DFT results

| Compound | Space group | Case | Theory | Density of states within about 0.4 eV of the Fermi level [states/eV per atom] | Spin polarisation near the Fermi level [%] | Net spin moment of the cell [μB] | Largest spin moment on one atom [μB] |
|---|---|---|---|---|---|---|---|
| SrCuCrAs$_{2}$ | I$\bar{4}$m2 | Ba$_{\mathrm{Sr}}$, substituted fraction x = 1/5 | PBEsol | 0.473 | 72.89 | 14.85 | 2.761 |